Computed values

## zinc-blende SiGe (F-43m), Mn on Si's site, an ordered alloy, charge 0, spin 3/2, about C3v symmetry, nucleus: Si with 4 Ge at 2.40 to 2.41 Å, 3.92 Å from the atom with the most spin, mean of 6 alike
DD-PBE0 on HSE06 geometries results
remark: may be spin-contaminated; sensitive to the k-mesh; the isotropic part lacks core polarization
isotropic ²⁹Si hyperfine coupling a: -4.32 MHz
axial ²⁹Si hyperfine coupling b (A∥ = a + 2b): 0.50 MHz

## 3C-SiC (F-43m, #216), silver replacing silicon, 3C polytype, charge -2, spin 1/2, about C3v symmetry, nucleus: Si with 4 C at 1.84 to 1.91 Å, 1.84 Å from the atom with the most spin, mean of 3 alike
r²SCAN on HSE06 geometries results
remark: the isotropic part lacks core polarization
isotropic ²⁹Si hyperfine coupling a: 21.1 MHz
axial ²⁹Si hyperfine coupling b (A∥ = a + 2b): 0.05 MHz